DFT results

Ge(100)-(2×1) slab with one OH at the same end of every dimer in a row and one H at the opposite end, Ga atom (in C2H6Ga; bonded to 2 C, and to 2 O of the surface) of the adsorbed product of the step O-H* + GaMe3 → O-GaMe2* + CH4, coverage = 0.78/nm2
functional: r2SCAN+rVV10
remark: the product may have lower forms
minimum Ga–C bond length: 1.95 angstrom
d_max(Ga–C): 1.96 angstrom
length of the shortest bond from gallium to surface oxygen: 1.86 angstrom
d_max(Ga–O) to the surface: 2.18 angstrom
z coordinate relative to the highest non-hydrogen atom of the slab without adsorbate: 1.1 angstrom